Simulation summary

tetragonal P42/nmc phase of ZrO2 with 12.5% Si on cation sites, the dopants filling neighbouring cation planes one after another, planes normal to the polar phase's c axis, Zr28Si4O64 supercell, zero stress by HSE (remark: the same calculation in r2SCAN+rVV10 missed its lab check; the tetragonal cell is distorted, and is tetragonal only on average) => mean static permittivity (at fixed strain) 28.9, lowest principal static permittivity (at fixed strain) 19.1, middle principal static permittivity (at fixed strain) 32.9, highest principal static permittivity (at fixed strain) 34.7
hydroxylated α-cristobalite SiO2(101) (single silanols, 4.9 OH/nm²), O atom (bonded to O and Si of the surface) of reacted atomic O (turned into HO2 (with OH from the slab, on Si)), adsorbate coverage of 0.61 per nm² by r2SCAN on r2SCAN+rVV10 geometries (remark: other products may be lower; less sure, as electrons probably drifted into a level that the hole pulls down) => Bader charge of O (with the core hole, counting its charge) -0.41 e, adsorbate's gain of Bader electrons with the core hole (which overstates the charge transfer) 0.60
clean NiAl(110), surface Al atom (bonded to 6 Ni and 2 Al, and to 2 F and N of the adsorbate; 0.4 Å above the adsorbate-free surface's top heavy atom) beside reacted NF3 (split into N (on Al and Ni) and 3 × F (on Al)), adsorbate coverage of 1.08 per nm² by r2SCAN ΔSCF on r2SCAN+rVV10 geometries (remark: its lab check passed, but had no case like this; its calibration, in a metal, may not carry over; other products may be lower) => core-level Al 2p3/2 binding energy (from the Fermi level, calibrated to one measured line) 74.06 eV
dissociation of adsorbed COH into CO* and H* on Si-terminated C54 TiSi2(111) by r2SCAN+rVV10//rev-vdW-DF2 (remark: the same calculation in rev-vdW-DF2 missed its lab check) => activation barrier from the adsorbed reactant 0.65 eV
the gas-phase ion-pair formation e⁻ + Me-amd → CH3NC(CH3)NCH2⁺ + H⁻ + e⁻, parent molecule: the neutral radical of the N,N'-dimethylacetamidinato ligand by PBE0-D3(BJ)//ωB97X-D3(BJ) (remark: not checked against measurements) => thermochemical threshold energy at 0 K 9.41 eV
amorphous In-Ga oxide (In:Ga = 3:1), O atom (bonded to 3 In and 1 Ga; 3.50 Å from the defect) at interstitial H (charge +1; as a hydroxyl; nearest metals In at 2.8 Å, Ga at 2.9 Å, In at 2.9 Å, In at 3.1 Å and In at 3.1 Å) by r²SCAN (remark: not checked against measurements; a learned potential made the glass; includes a lasting rearrangement of the glass; without the cell's charged background, about 0.2 eV higher per unit of positive charge; with the core hole its sign may differ) => initial-state O 1s binding-energy shift (relative to its element's mean in the defect-free film) 0.33 eV, initial-state O 1s binding-energy shift (relative to the same atom without the defect) 0.04 eV
gas-phase dissociation BMe2F → BMe2 + F by CCSD(T)//ωB97X-D3(BJ) (remark: not checked against measurements) => bond dissociation energy at 0 K 7.31 eV
Si-N bond breaking by acid hydrolysis (H3O⁺ in water, Si3N4 cluster model Si(NH2)2F-NHSiH3), plus 3 explicit H2O, etchant conc. 1 M, proceeding associatively by ωB97M-V/SMD//B3LYP-D4 (remark: this method missed its lab check) => Gibbs energy of the reactant complex relative to the separated reactants (25 °C) -2.4 kJ/mol, Gibbs energy of the first transition state relative to the separated reactants (Si-O forms, 25 °C) 12.1 kJ/mol, Gibbs energy of the first intermediate relative to the separated reactants (adduct, 25 °C) -10.6 kJ/mol, Gibbs energy of the second transition state relative to the separated reactants (H transfer, 25 °C) -9.0 kJ/mol, Gibbs energy of the second intermediate relative to the separated reactants (adduct, 25 °C) -14.9 kJ/mol, Gibbs energy of the third intermediate relative to the separated reactants (adduct, 25 °C) -62.4 kJ/mol